Simulation summary

PBEsol predicts that cubic Mg₃GeO (space group Pm3̄m) has a B_0 of 80 GPa.

PBEsol predicts that cubic intermetallic YbCu₂ (space group Fd3̄m) has a B_0 of 80 GPa.

MACE-MPA-0 (machine-learned potential) gives monoclinic MnCd₂Bi₃S₆ (manganese cadmium bismuth sulfide) (space group C2/m) (remark: not the ground state) a B_0 of 51 GPa.

N12 gives rhombohedral Cd₃S₂Se (space group R3m) a B_0 of 55 GPa.

PBEsol predicts that cubic intermetallic ScNi₄Zn (space group F4̄3m) has a B_0 of 172 GPa.

r2SCAN gives hexagonal HfRuGe (hafnium ruthenium germanide) (space group P6̄m2) (at the lattice parameters of NbRuGe) a B_0 of 248 GPa.

EAM (force field) predicts that cubic intermetallic MgPt₂ (space group Fd3̄m) (at the lattice parameters of MgNi₂) has a B_0 of 255 GPa.

PBEsol gives hexagonal La₂S₂HF (space group P6̄m2) a B_0 of 91 GPa.